Simulation summary

With PBEsol, we obtain for LaYPd₂ intermetallic (space group Fm3̄m) (remark: without LO-TO splitting) a highest phonon wavenumber at q = 0 (without LO–TO splitting) of 137 1/cm. Calculations on Ca₂Cu₂Sn intermetallic (space group Cmmm) (in the Y₂Cu₂Sn lattice) with WC yield an electronic density of states near the Fermi level (within about 0.2 eV) of 0.523 states/eV per atom. Calculations on NaLi2MoF6 (space group R-3) with PBEsol yield a Voigt–Reuss–Hill shear modulus of 23.28 GPa, a polycrystalline Young's modulus (Hill) of 61.19 GPa, an elastic constant C11 of 82.37 GPa, an elastic constant C12 of 34.63 GPa, an elastic constant C13 of 40.58 GPa and an elastic constant C33 of 101.4 GPa. Calculations on TiIrRhCd (space group I-4m2) (on the lattice of TiIrRhIn) with HSE12 yield a lowest q = 0 optical phonon frequency ν_opt (minus sign if imaginary) of 136.2 1/cm.